Simulation summary

| Crystal | System | Theory | Remark | Result |
|---|---|---|---|---|
| NH₃* + O* → NH₂* + OH* step on the (101̄5) surface of Ru | - | harmonic transition-state theory on r2SCAN+rVV10//rev-vdW-DF2 | the same calculation in rev-vdW-DF2 missed its lab check on barriers | log10 of the forward rate constant in s⁻¹ (200 °C, per site at unit coverages) 2.3; log10 of the forward rate constant in s⁻¹ (300 °C, per site at unit coverages) 4.1; log10 of the forward rate constant in s⁻¹ (400 °C, per site at unit coverages) 5.3; log10 of the backward rate constant in s⁻¹ (300 °C, per site at unit coverages) 2.5 |
| NH₃* + Cl* → NH₂* + HCl* step on the (321) surface of Mo | - | harmonic transition-state theory on rev-vdW-DF2 | this method missed its lab check on barriers; the barrier may be too low, as DFT didn't follow the whole path | log10 of the forward rate constant in s⁻¹ (200 °C, per site at unit coverages) -9.7; log10 of the forward rate constant in s⁻¹ (300 °C, per site at unit coverages) -5.8; log10 of the forward rate constant in s⁻¹ (400 °C, per site at unit coverages) -3.0; log10 of the backward rate constant in s⁻¹ (300 °C, per site at unit coverages) 6.2 |
| elementary step IrCl(CO)₂* → IrCl(CO)* + CO* on Ir(111) in the presence of 3.9 preadsorbed CO per nm² | surface cell area 1.03 nm² | harmonic transition-state theory on RPBE//rev-vdW-DF2 | the barrier may be too high, as the path starts above the reactants' lowest state | log10 of the forward rate constant in s⁻¹ (200 °C) 6.2; log10 of the forward rate constant in s⁻¹ (300 °C) 7.4; log10 of the forward rate constant in s⁻¹ (400 °C) 8.1; log10 of the backward rate constant in s⁻¹ (300 °C, per site at unit coverages) 5.8 |
| Rh(CH₂CHCHCH₂)* dissociation to Rh(CH₂CHCCH₂)* + H* at the (111) surface of rhodium | - | harmonic transition-state theory on rev-vdW-DF2 | this method missed its lab check on barriers | log10 of the forward rate constant in s⁻¹ (200 °C) 7.8; log10 of the forward rate constant in s⁻¹ (300 °C) 8.6; log10 of the forward rate constant in s⁻¹ (400 °C) 9.2; log10 of the backward rate constant in s⁻¹ (300 °C, per site at unit coverages) 6.5 |